Calculations on CaMg2Hg3O6 (space group C2/m) with r2SCAN meta-GGA yield a one-third of the trace of the high-frequency dielectric tensor of 4.510 and a polarization-averaged long-wavelength refractive index of 2.124.
With DFT (PBEsol), we obtain for Be3ZnCd2Se3Te3 (space group P31m) (remark: doubtful) a one-third of the trace of the high-frequency dielectric tensor of 7.448 and a polarization-averaged long-wavelength refractive index of 2.729.
With DFT (PBEsol), we obtain for CdCaC4N4S4 (space group #5) a one-third of the trace of the high-frequency dielectric tensor of 3.611 and a polarization-averaged long-wavelength refractive index of 1.900.
Calculations on RbSeS2 (space group #1) with r2SCAN meta-GGA (remark: doubtful: it relaxed to a cell whose proportions differ from the given one's by over 8%) yield a one-third of the trace of the high-frequency dielectric tensor of 5.305 and a polarization-averaged long-wavelength refractive index of 2.303.
With HLE16, we obtain for magnesium cadmium zinc oxide (MgCdZn4O6) (space group #12) a one-third of the trace of the high-frequency dielectric tensor of 3.930 and a polarization-averaged long-wavelength refractive index of 1.982.
With DFT (PBEsol), we obtain for Pb2TeO5 (space group #12) a one-third of the trace of the high-frequency dielectric tensor of 5.131 and a polarization-averaged long-wavelength refractive index of 2.265.
With DFT (PBEsol), we obtain for ZnSiO3 (space group #160) a one-third of the trace of the high-frequency dielectric tensor of 4.098 and a polarization-averaged long-wavelength refractive index of 2.024. When ZnSiO3 (amorphous) is measured, the refractive index is 1.65 (at 589 nm).
Calculations on LiNa3H4Se4 (space group #3) with DFT (PBEsol) yield a one-third of the trace of the high-frequency dielectric tensor of 3.166 and a polarization-averaged long-wavelength refractive index of 1.779.
With SG4, we obtain for Rb5Cl4I (space group I4/mmm) a one-third of the trace of the high-frequency dielectric tensor of 2.414, a polarization-averaged long-wavelength refractive index of 1.554 and an extraordinary minus ordinary refractive index of -0.007.
Calculations on SrB2C2 (space group #140) with GAM (remark: doubtful) yield a one-third of the trace of the high-frequency dielectric tensor of 12.18 and a polarization-averaged long-wavelength refractive index of 3.490.
Calculations on potassium hafnium oxide (KHfO3) (space group #12) with DFT (PBEsol) yield a one-third of the trace of the high-frequency dielectric tensor of 3.796 and a polarization-averaged long-wavelength refractive index of 1.948.
With AK13, we obtain for Mg4HgCdS4Se2 (space group #6) a one-third of the trace of the high-frequency dielectric tensor of 4.198 and a polarization-averaged long-wavelength refractive index of 2.049.
Calculations on HgZnMg2SSe3 (space group #6) with DFT (PBEsol) (remark: doubtful) yield a one-third of the trace of the high-frequency dielectric tensor of 6.901 and a polarization-averaged long-wavelength refractive index of 2.627.
With DFT (PBEsol), we obtain for TlNaKPO4 (space group #82) a one-third of the trace of the high-frequency dielectric tensor of 3.402, a polarization-averaged long-wavelength refractive index of 1.844 and an extraordinary minus ordinary refractive index of 0.057.
With DFT (PBEsol), we obtain for calcium tungsten oxide (Ca2WO5) (space group #5) a one-third of the trace of the high-frequency dielectric tensor of 3.754 and a polarization-averaged long-wavelength refractive index of 1.937.
With DFT-LDA, we obtain for magnesium cadmium zinc telluride (MgCdZn2Te4) (space group #156) (remark: doubtful) a one-third of the trace of the high-frequency dielectric tensor of 8.304 and a polarization-averaged long-wavelength refractive index of 2.882.